Relaxed structures from a DFT study of Ge on Si's site near the interface of pseudomorphic Si0.5Ge0.5 on Si(001)

They can include metastable forms and reference structures, such as a clean host or a free molecule. Learned potentials proposed many of the starting structures, and made any amorphous part.

A periodic cell (Ge121Si359), relaxed in HSE06:
480
Lattice="12.174 12.174 0 -12.174 12.174 0 0 0 33.1968" pbc="T T T"
Si -0.584 1.819 0.676
Ge -1.831 5.472 0.668
Ge 1.832 6.67 0.717
Si -6.711 7.969 0.689
Si 5.463 7.969 0.689
Ge -3.06 9.164 0.703
Ge 9.114 9.164 0.704
Ge 0.627 10.311 0.701
Si -7.907 11.574 0.728
Si 4.267 11.574 0.728
Ge -4.267 12.771 0.692
Ge 7.907 12.771 0.692
Si -0.584 13.993 0.676
Si -9.131 15.196 0.733
Si 3.043 15.196 0.733
Si -5.503 16.441 0.671
Si 6.671 16.441 0.672
Ge -1.831 17.646 0.668
Ge 1.832 18.844 0.717
Ge 0.627 22.485 0.701
Ge -1.178 3.629 2.1
Si 2.412 4.815 2.112
Ge -6.102 6.112 2.052
Ge 6.072 6.112 2.052
Ge -2.389 7.319 2.131
Si 1.227 8.497 2.125
Si -7.282 9.766 2.096
Si 4.892 9.766 2.096
Si -3.698 10.963 2.127
Si 8.476 10.963 2.127
Ge -12.15 12.196 2.112
Ge 0.024 12.195 2.112
Si -8.523 13.382 2.112
Si 3.651 13.382 2.112
Ge -4.928 14.628 2.109
Ge 7.246 14.628 2.109
Ge -1.178 15.803 2.1
Si 2.412 16.989 2.112
Ge -2.388 19.493 2.131
Si 1.227 20.671 2.125
Si 0.625 4.259 3.521
Ge 4.228 5.476 3.5
Ge -4.278 6.732 3.527
Si -0.537 7.88 3.52
Ge -9.118 9.152 3.509
Ge 3.056 9.152 3.509
Si -5.495 10.366 3.511
Si 6.679 10.366 3.511
Ge -1.859 11.558 3.509
Ge 10.315 11.558 3.509
Si -10.311 12.791 3.515
Si 1.863 12.79 3.515
Si -6.733 13.965 3.518
Si 5.441 13.965 3.518
Ge -3.05 15.218 3.523
Ge 9.124 15.218 3.522
Si 0.625 16.433 3.521
Ge 4.227 17.65 3.5
Ge -4.278 18.906 3.527
Si -0.537 20.054 3.52
Ge 1.222 2.429 4.944
Si 0.024 6.065 4.887
Si 3.645 7.307 4.9
Si -4.892 8.567 4.895
Si 7.283 8.567 4.895
Ge -1.182 9.701 4.906
Si -9.708 11.008 4.904
Si 2.466 11.008 4.904
Si -6.096 12.173 4.899
Si 6.078 12.173 4.899
Ge 1.222 14.603 4.944
Ge -7.315 15.793 4.943
Ge 4.859 15.793 4.943
Si 0.024 18.239 4.887
Si 3.645 19.481 4.9
Ge -1.182 21.875 4.906
Ge -3.68 4.875 4.966
Ge -2.453 13.387 4.993
Ge 9.721 13.387 4.993
Ge -3.68 17.049 4.966
Ge -1.78 5.479 6.347
Ge 1.843 6.662 6.312
Ge -6.702 7.905 6.29
Ge 5.472 7.905 6.289
Ge -3.055 9.091 6.322
Ge 0.644 10.424 6.334
Si -7.909 11.6 6.276
Si 4.265 11.6 6.276
Si -4.331 12.793 6.328
Si 7.843 12.793 6.328
Ge -1.78 17.653 6.347
Ge 1.843 18.836 6.312
Ge -3.055 21.265 6.322
Ge 0.644 22.598 6.334
Si -0.6 1.817 6.376
Si 3.035 3.058 6.367
Si -0.6 13.991 6.376
Si 3.034 15.231 6.366
Si -5.491 16.393 6.355
Si 6.683 16.393 6.355
Si -1.183 3.627 7.725
Si 2.463 4.851 7.748
Ge 1.201 8.526 7.736
Ge -7.324 9.781 7.699
Ge 4.851 9.781 7.698
Ge -3.626 10.99 7.722
Ge 8.549 10.991 7.722
Ge -8.518 13.391 7.745
Ge 3.656 13.391 7.745
Si -4.916 14.589 7.716
Si 7.258 14.589 7.716
Si -1.183 15.801 7.725
Si 2.462 17.025 7.747
Ge 1.201 20.7 7.736
Si 0.007 0.043 7.785
Si -2.457 7.28 7.756
Si 0.006 12.217 7.786
Ge -6.093 18.226 7.753
Ge 6.08 18.226 7.752
Si -2.456 19.454 7.757
Si -4.254 6.694 9.123
Ge 6.699 10.372 9.15
Si -1.794 11.55 9.14
Si 10.381 11.551 9.139
Si -6.691 14.042 9.147
Si 5.483 14.042 9.147
Ge -3.047 15.19 9.076
Ge 9.127 15.19 9.076
Si -4.254 18.869 9.123
Ge 0.629 4.239 9.158
Si 4.244 5.443 9.152
Ge -0.65 7.905 9.18
Ge -9.141 9.155 9.179
Ge 3.034 9.155 9.178
Ge -5.476 10.372 9.15
Si -10.356 12.797 9.161
Si 1.818 12.797 9.161
Ge 0.629 16.413 9.158
Si 4.243 17.616 9.151
Ge -0.65 20.079 9.181
Ge -3.659 4.871 10.516
Si -9.773 11.002 10.535
Si 2.402 11.002 10.534
Si -7.342 15.816 10.536
Si 4.832 15.816 10.536
Ge -3.659 17.045 10.516
Si 1.267 2.417 10.573
Si 0.035 6.079 10.56
Ge 3.66 7.265 10.58
Ge -4.861 8.499 10.563
Ge 7.313 8.5 10.563
Si -1.261 9.756 10.552
Ge -6.066 12.24 10.577
Ge 6.108 12.241 10.577
Ge -2.437 13.358 10.55
Ge 9.737 13.358 10.55
Si 1.267 14.592 10.573
Si 0.036 18.252 10.562
Ge 3.659 19.437 10.58
Si -1.26 21.931 10.551
Ge -1.803 5.494 11.945
Ge 0.586 10.366 11.933
Ge -1.802 17.668 11.945
Ge 0.584 22.541 11.935
Ge -0.57 1.807 11.971
Si 3.052 3.051 11.96
Si 1.82 6.637 11.965
Si -6.683 7.882 11.966
Si 5.492 7.885 11.968
Si -3.05 9.187 11.957
Si 9.124 9.191 11.956
Ge -7.961 11.607 11.951
Ge 4.214 11.607 11.951
Si -4.237 12.795 12.011
Si 7.937 12.796 12.011
Ge -0.57 13.981 11.971
Si 3.052 15.225 11.96
Ge -5.508 16.396 11.954
Ge 6.666 16.395 11.954
Si 1.821 18.81 11.968
Ge 1.217 8.485 13.338
Ge -7.289 9.726 13.335
Ge 4.887 9.729 13.339
Ge 1.217 20.659 13.339
Ge -1.215 3.656 13.41
Si 2.432 4.85 13.36
Ge 6.057 6.078 13.412
Ge -2.483 7.344 13.363
Si -3.613 10.983 13.356
Si 8.561 10.984 13.357
Si -0.014 12.152 13.384
Si -8.526 13.436 13.354
Si 3.647 13.437 13.354
Si -4.84 14.598 13.377
Si 7.334 14.598 13.378
Ge -1.215 15.83 13.411
Si 2.435 17.023 13.364
Ge 6.057 18.251 13.413
Ge -2.481 19.522 13.36
Si -0.016 24.328 13.388
Ge -10.346 12.792 14.745
Ge 1.827 12.792 14.745
Si 0.639 4.275 14.762
Si 4.207 5.455 14.791
Si -4.266 6.664 14.791
Ge -0.632 7.949 14.804
Ge 3.063 9.077 14.793
Ge -5.441 10.375 14.764
Ge 6.735 10.382 14.77
Si -1.814 11.556 14.754
Si 10.356 11.559 14.759
Ge -6.691 14.008 14.778
Ge 5.482 14.008 14.777
Si -3.075 15.239 14.78
Si 9.099 15.239 14.78
Si 0.638 16.45 14.762
Si 4.212 17.626 14.796
Si -4.264 18.844 14.786
Ge -0.633 20.124 14.804
Ge 3.064 21.25 14.793
Ge 1.221 2.468 16.195
Si -3.659 4.865 16.168
Ge 0.011 6.07 16.195
Si 3.654 7.25 16.198
Ge -4.858 8.494 16.193
Ge 7.316 8.496 16.193
Si -1.231 9.788 16.19
Ge -9.731 10.951 16.203
Ge 2.442 10.952 16.203
Si -6.093 12.172 16.191
Si 6.083 12.18 16.197
Ge -2.444 13.39 16.154
Ge 9.723 13.393 16.161
Ge 1.22 14.642 16.195
Si 4.865 15.847 16.179
Si -7.315 15.851 16.172
Si -3.657 17.046 16.161
Ge 0.011 18.245 16.196
Si 3.655 19.423 16.199
Si -1.232 21.963 16.19
Si -4.276 12.747 17.547
Si 6.692 16.445 17.538
Si -5.492 16.475 17.517
Si -0.621 1.832 17.579
Si -1.853 5.454 17.561
Si 1.848 6.697 17.587
Si -6.719 7.892 17.569
Si 5.452 7.899 17.569
Si -3.016 9.136 17.573
Si 0.58 10.355 17.574
Si -7.885 11.57 17.58
Si 4.288 11.574 17.579
Si 7.888 12.776 17.568
Si -0.62 14.007 17.579
Si -9.095 15.232 17.576
Si 3.079 15.233 17.576
Si -1.854 17.632 17.562
Si 1.848 18.872 17.587
Si -3.019 21.317 17.574
Si 0.579 22.529 17.574
Si -1.232 3.649 18.935
Si 2.445 4.869 18.94
Si -6.083 6.081 18.926
Si 6.085 6.09 18.925
Si -2.424 7.296 18.918
Si 1.212 8.528 18.925
Si -7.306 9.729 18.925
Si 4.866 9.735 18.925
Si -3.655 10.949 18.928
Si 8.514 10.957 18.929
Si -0.006 12.182 18.932
Si 12.162 12.18 18.932
Si -8.52 13.393 18.93
Si 3.663 13.398 18.93
Ge -4.878 14.618 18.911
Si 7.296 14.618 18.912
Si -1.223 15.828 18.935
Si 2.45 17.045 18.94
Si -2.426 19.476 18.918
Si 1.212 20.701 18.925
Si 0.606 4.26 20.283
Si 4.268 5.477 20.296
Si -4.256 6.699 20.279
Si -0.606 7.904 20.286
Si -9.136 9.138 20.285
Si 3.037 9.138 20.285
Si -5.48 10.338 20.287
Si 6.693 10.339 20.287
Si -1.833 11.571 20.288
Si 10.337 11.569 20.289
Si -10.353 12.785 20.282
Si 1.828 12.788 20.282
Si -6.72 13.997 20.311
Si 5.483 14.007 20.289
Si -3.028 15.226 20.309
Si 9.117 15.216 20.287
Si 0.613 16.437 20.284
Si 4.272 17.653 20.297
Si -4.257 18.873 20.278
Si -0.606 20.079 20.287
Si 1.214 2.436 21.644
Si -3.654 4.873 21.643
Si 0.003 6.083 21.648
Si 3.652 7.309 21.643
Si -4.867 8.518 21.647
Si 7.306 8.518 21.647
Si -1.22 9.737 21.639
Si -9.742 10.961 21.645
Si 2.433 10.962 21.645
Si -6.09 12.167 21.647
Si 6.087 12.173 21.641
Si 9.73 13.393 21.649
Si 1.216 14.61 21.644
Si -3.651 17.053 21.65
Si 0.004 18.258 21.648
Si 3.653 19.484 21.644
Si -1.221 21.911 21.64
Si -2.437 13.391 21.655
Si -7.308 15.829 21.661
Si 4.873 15.827 21.655
Si -0.613 1.828 23.003
Si 3.035 3.047 23.009
Si -1.827 5.477 23.003
Si 1.828 6.697 23.005
Si -6.696 7.914 23.005
Si 5.478 7.914 23.004
Si -3.042 9.129 23.005
Si 0.605 10.35 23
Si -7.916 11.564 23.006
Si 4.26 11.569 23.001
Si -4.265 12.78 23.007
Si 7.909 12.779 23.007
Si -0.607 14 23.008
Si 3.041 15.219 23.005
Si -5.476 16.437 23.009
Si 6.699 16.438 23.009
Si -1.824 17.655 23.008
Si 1.829 18.871 23.005
Si -3.043 21.302 23.005
Si 0.604 22.523 23.001
Si -1.219 3.653 24.364
Si 2.431 4.872 24.367
Si -6.088 6.089 24.366
Si 6.086 6.089 24.366
Si -2.434 7.303 24.364
Si 1.215 8.524 24.36
Si -7.306 9.739 24.363
Si 4.869 9.741 24.359
Si -3.653 10.954 24.364
Si 8.52 10.954 24.364
Si -0.002 12.174 24.365
Si 12.169 12.175 24.362
Si -8.524 13.393 24.362
Si 3.651 13.393 24.361
Si -4.869 14.608 24.365
Si 7.305 14.608 24.364
Si -1.217 15.827 24.365
Si 2.435 17.045 24.364
Si -2.433 19.48 24.367
Si 1.215 20.698 24.361
Si -3.043 3.041 25.724
Si 0.605 4.266 25.724
Si 4.26 5.477 25.723
Si -4.26 6.694 25.724
Si -0.61 7.915 25.723
Si -9.133 9.131 25.719
Si 3.042 9.132 25.716
Si -5.48 10.346 25.721
Si 6.694 10.346 25.721
Si -1.829 11.566 25.724
Si 10.345 11.566 25.724
Si -10.351 12.786 25.719
Si 1.826 12.786 25.72
Si -6.697 14 25.72
Si 5.477 14.001 25.72
Si -3.042 15.215 25.724
Si 0.608 16.44 25.723
Si 4.26 17.651 25.723
Si -4.26 18.868 25.724
Si -0.609 20.091 25.726
Si 1.217 2.44 27.079
Si -3.653 4.866 27.083
Si -0.003 6.091 27.085
Si 3.648 7.305 27.075
Si -4.871 8.52 27.081
Si 7.303 8.52 27.081
Si -1.22 9.741 27.084
Si -9.74 10.96 27.074
Si 2.435 10.959 27.075
Si -6.089 12.173 27.077
Si 6.085 12.173 27.077
Si -2.435 13.391 27.085
Si 9.739 13.391 27.086
Si 1.218 14.613 27.079
Si -7.303 15.824 27.081
Si 4.871 15.824 27.081
Si -3.653 17.04 27.083
Si -0.001 18.265 27.085
Si 3.647 19.478 27.077
Si -1.22 21.916 27.085
Si -0.605 1.828 28.441
Si 3.044 3.046 28.439
Si -1.828 5.477 28.443
Si 1.826 6.701 28.442
Si -6.7 7.906 28.433
Si 5.474 7.907 28.433
Si -3.049 9.132 28.443
Si 9.125 9.132 28.443
Si 0.612 10.354 28.435
Si -7.916 11.566 28.434
Si 4.259 11.566 28.435
Si -4.266 12.782 28.439
Si 7.908 12.782 28.439
Si -0.604 14.002 28.44
Si 3.045 15.22 28.439
Si -5.478 16.429 28.443
Si 6.696 16.429 28.443
Si -1.827 17.651 28.442
Si 1.826 18.875 28.443
Si 0.612 22.528 28.436
Si -1.214 3.651 29.801
Si 2.44 4.875 29.798
Si 6.079 6.081 29.796
Si -2.445 7.303 29.799
Si 1.218 8.533 29.796
Si -7.307 9.734 29.784
Si 4.868 9.734 29.785
Si -3.656 10.961 29.801
Si 8.518 10.961 29.802
Si -12.161 12.179 29.799
Si 0.013 12.178 29.798
Si -8.524 13.392 29.795
Si 3.65 13.392 29.796
Si -4.876 14.601 29.805
Si 7.298 14.601 29.805
Si -1.214 15.825 29.801
Si 2.44 17.048 29.799
Si 6.079 18.255 29.796
Si -2.445 19.477 29.798
Si 1.218 20.707 29.797
Si -0.614 7.919 31.143
Si -5.492 10.349 31.15
Si 6.683 10.348 31.15
Si -1.818 11.574 31.146
Si 10.355 11.574 31.147
Si -0.614 20.093 31.143
Si 0.62 4.254 31.155
Si 4.26 5.48 31.169
Si -4.277 6.695 31.157
Si -9.125 9.134 31.155
Si 3.049 9.134 31.155
Si -10.336 12.78 31.17
Si 1.838 12.78 31.169
Si -6.71 14.002 31.165
Si 5.464 14.002 31.165
Si -3.043 15.21 31.155
Si 9.131 15.21 31.156
Si 0.62 16.428 31.155
Si 4.26 17.654 31.17
Si -4.277 18.869 31.157
Si 1.238 2.435 32.53
Si -3.69 4.854 32.501
Si 0.006 6.091 32.482
Si 3.669 7.319 32.519
Si -4.898 8.524 32.509
Si 7.277 8.523 32.509
Si -1.219 9.747 32.494
Si -9.7 10.958 32.527
Si 2.474 10.958 32.527
Si -6.12 12.164 32.511
Si 6.054 12.164 32.511
Si -2.406 13.395 32.516
Si 9.768 13.395 32.516
Si 1.237 14.608 32.53
Si -7.33 15.821 32.536
Si 4.844 15.821 32.536
Si -3.69 17.028 32.501
Si 0.006 18.265 32.482
Si 3.669 19.493 32.519
Si -1.219 21.921 32.494
